Computed values

Calculations on trigonal Ga2AlAsSb2 in P3m1, no. 156 ((0001) in-plane biaxial strain of +1.5%, no out-of-plane cell relaxation) with DFT-PBEsol yield an average nearest-neighbor distance of 2.577 Å, a shortest Sb–neighbor distance in the first coordination shell of 2.641 Å and a distance from Sb to its farthest first-shell neighbor of 2.663 Å.

Calculations on orthorhombic Ag5CuSn2 in Pmm2, no. 25 (+0.5% strain applied along the [010] axis) with DFT-r2SCAN yield a lattice parameter along the a axis of 4.728 Å, a cell length b of 5.925 Å, a lattice parameter c of 5.176 Å, a ρ_calc of 9.625 g/cc, an average nearest-neighbor distance of 2.894 Å and a shortest Sn–neighbor distance in the first coordination shell of 2.876 Å.

With PW91, we obtain for orthorhombic ordered Hf0.5Ti0.5Si2 in Amm2, no. 38 (ε_biax = +3% in the (001) plane) a volume of 16.1 A^3/atom.

Calculations on rhombohedral ordered MgS0.6Se0.4 in R3m, no. 160 with MACE-MPA-0 (machine-learned potential) (remark: without LO-TO splitting) yield a highest-frequency Γ mode without LO–TO splitting of 379 cm-1.

With PBE+SOC, we obtain for HfSiC2 in P63mc a formation energy per atom of -0.08 eV/atom.

With DFT-PBE, we obtain for trigonal Ge2Au2Te5 in P-3m1, no. 164 (remark: doubtful: it includes the strain energy of another functional's geometry) a formation energy per atom of -0.04 eV/atom.

Calculations on hexagonal RbGaTe2 in P6_3/mmc, no. 194 with MACE-MPA-0 (machine-learned potential) yield an elastic constant C44 of 15.27 GPa, a polycrystalline Poisson's ratio ν (Hill average) of 0.285, a longitudinal sound velocity v_l (polycrystalline) of 2.965 km s⁻¹, a shear sound speed (polycrystalline) of 1.626 km s⁻¹ and a Debye temperature from elastic constants of 168.6 K.

With WC, we obtain for LiLaVAs2 in Pmmm (spins alternating (100) planes) (remark: doubtful: it includes the strain energy of another functional's geometry) an energy relative to the ferromagnetically initialized configuration of 68.02 meV per V atom.